Compound & Symmetry & Case & expt. & Theory & Result \\
\hline
Zr3O & - & (10-10)-oriented film, thickness ~8 Å, S replacing the outermost O atoms & - & HSE06 & computed energy band gap 0.00 eV \\
Ag2ClBr & I-42d & (110) surface, 10.6 Å film & - & PBEsol & computed Eg (direct) 1.302 eV \\
GaAl2AsSb2 (100) & #119 & 8.5 Å thick & - & PBEsol+D3(BJ) & computed Eg (direct) 0.841 eV \\
YWC2 & Pnma & - & - & PBEsol & mean density of states in a window of roughly ±0.4 eV centred on EF 0.320 states/eV per atom \\
Ca2In3 & #43 & - & - & HSE06 & computed energy band gap 0.00 eV \\
Y2Ge3 & #71 & - & - & PBEsol & frequency of the lowest Γ-point optical mode (negative values denote imaginary frequencies) 88.37 1/cm \\
chalcopyrite ZnSnP2 & #122 & - & band gap = 1.45 eV (chalcopyrite, 300 K, direct, undoped) & HSE06 & computed maximum gap around the Fermi energy 1.726 eV; computed electronic gap between occupied and empty levels 1.726 eV \\
Au3Cu8 & #12 & - & - & r²SCAN+SOC & mean density of states in a window of roughly ±0.4 eV centred on EF 0.289 states/eV per atom \\